Computed values

Within DFT-r2SCAN, tetragonal La6Fe9Al5 (I4/mcm) (remark: the magnetic order is undecided) is found to have a maximum local magnetic moment of 2.77 μB, a μ_0M_s of 0.62 T, a modulus of the electron spin polarization P(EF) of 27 % and a lowest energy among non-FM spin configurations, referenced to FM of 2 meV per magnetic atom.